Computed values

1. intermetallic Pt4AuZn10 in C2/m, neutral zinc self-interstitial (Zn_i), 45-atom cell, from the pure elements: r²SCAN formation energy E_f -0.6 eV
2. In5AlP4As2 in Pm, neutral phosphorus on the arsenic site (P_As) (next to 2 Al and 2 In), 24-atom cell, from the pure elements: vdW-DF-cx (remark: doubtful: it includes the strain energy of another functional's geometry) formation energy E_f -0.1 eV
3. HgFeC4N4S4 in I-4, neutral H interstitial, 28-atom cell, from the pure elements: SevenNet-l3i5 (machine-learned potential) formation energy E_f 0.6 eV
4. SrCu2GeS4 in P3221, neutral S vacancy (site 1 of 2), 24-atom cell, from the pure elements: PET-OMat-S+D3(BJ) (machine-learned potential) formation energy E_f 2.3 eV
5. intermetallic ScCoGa3 in Pm-3m, neutral cobalt vacancy (V_Co), 30-atom cell, from the pure elements: MACE-MPA-0 (machine-learned potential) formation energy E_f 1.7 eV
6. zirconium molybdenum oxide (ZrMoO4) in Cmmm, neutral zirconium vacancy (V_Zr), 24-atom cell, from the pure elements: HSE06 (remark: doubtful: it includes the strain energy of another functional's geometry) formation energy E_f 7.7 eV
7. Sc5Pd2As in Fmmm, neutral Sc interstitial, 32-atom cell, from the pure elements: PET-OMAD-S (machine-learned potential) formation energy E_f 2.8 eV
8. Au2CuSn3 in P312, neutral Cu vacancy, 36-atom cell, from the pure elements: HSE06 (remark: doubtful: it includes the strain energy of another functional's geometry) formation energy E_f 0.4 eV
9. lanthanum gallium oxide (La3GaO) in C2/m, neutral lanthanum vacancy (V_La) (15-fold site), 30-atom cell, from the pure elements: r²SCAN formation energy E_f 2.4 eV
10. BiSF in P63mc, neutral S interstitial, 24-atom cell, from the pure elements: HSE06 (remark: doubtful: it includes the strain energy of another functional's geometry) formation energy E_f 1.0 eV
11. intermetallic Ga5AlSn in P4/mmm, neutral gallium on the tin site (Ga_Sn), 28-atom cell, from the pure elements: vdW-DF2 (remark: doubtful: it includes the strain energy of another functional's geometry) formation energy E_f -0.7 eV
12. AuSbOS in P2_1, neutral sulfur vacancy (V_S) (3-fold site), 32-atom cell, from the pure elements: LAK (remark: doubtful: it includes the strain energy of another functional's geometry) formation energy E_f 0.8 eV